Calculated properties

Within r2SCAN meta-GGA, Na on Hf's site in monoclinic HfO2 in P21/c (net spin 1 μB at charge 0 and 0 μB at charge -1, in a metastable form at charge -1) (remark: the host also self-traps holes; such energies were too low in their lab check) is found to have a vertical photoionization energy (hole release from charge 0) of 2.32 eV.